First-principles data

| compound | space group | method | remark | density of states within about 0.2 eV of the Fermi energy [states/eV per atom] |
|---|---|---|---|---|
| L12 Pd3Ti | - | DFT (LDA) | doubtful | 0.359 |
| BN2Sb | P-6m2 | rVV10 | - | 0.423 |